First-principles data

Mg₄SSe₂Te (space group C2); r2SCAN meta-GGA; onset of the high-absorption region (α ≥ 10/μm) 4.320 eV; reflectance (589 nm) 14.87 %; refractive index at 589 nm 2.255; k (589 nm) 0.000; refractive index at 193 nm 2.265; k (193 nm) 1.648
Mn3FePt4 (space group P4/mmm); HISS (remark: not the ground state); mean density of states in a window of roughly ±0.2 eV centred on EF 0.190 states/eV per atom; spin polarization near EF -8.10 %; largest single-site spin moment (m_max) 4.477 Bohr magnetons
Zn₅Mg₃S₆Te₂ (space group P3m1); HSE06 hybrid DFT; heat of formation -1.06 eV atom⁻¹
Al₃CuNi₂ (space group P3m1); DFT (PBEsol); mean density of states in a window of roughly ±0.2 eV centred on EF 0.444 states/eV per atom; Voigt–Reuss–Hill shear modulus 55.44 GPa; VRH-averaged elastic modulus E 146.2 GPa; single-crystal elastic constant C11 193.9 GPa; single-crystal elastic constant C12 107.0 GPa; single-crystal elastic constant C13 81.68 GPa
CdCu2ZnO4 (space group Imm2); r²SCAN+rVV10; mean density of states in a window of roughly ±0.2 eV centred on EF 0.394 states/eV per atom
TaCs₃S₄ (space group I4̄2m); MACE-MPA-0 (machine-learned potential); heat of formation -1.21 eV atom⁻¹
MoAgLiO₄ (space group I4̄); DFT (PBEsol); lowest optical phonon frequency at Γ (imaginary shown as negative) 68.28 cm^-1; average high-frequency dielectric constant 3.681; directionally averaged long-wavelength refractive index 1.919; ne − no 0.145
InAlAu₂O₄ (space group R3̄m); rev-vdW-DF2; mean density of states in a window of roughly ±0.2 eV centred on EF 0.091 states/eV per atom